We ran r²SCAN+rVV10 with HSE06 band edges on Fm-3m Li2O(111) contacted by Fm-3m ZrC(100) (remark: this method failed a lab check: a barrier's change between two metals on one substrate) and found that its n-SBH is 4.18 eV and its p-SBH is 2.49 eV.